compound, system, theory, V-O Wiberg bond order (bond to the leaving group), IAO partial charge of the central V [e], intrinsic atomic orbital (IAO) charge of the departing oxygen [e], Wiberg bond index of the newly formed V–F bond
"intermediate of HF/H3O⁺-mediated V-O bond scission in VO(OH)2-OVO(OH)2, a cluster model of V2O5, in aqueous solution", "3 further explicit waters, etchant at 1 mol/L, its parts already together, a path on which the metal first binds the new group; at this point: with the bond whole and a new group other than water on the metal", ωB97M-V/SMD//B3LYP-D4, 0.77, 1.51, -0.74, 0.68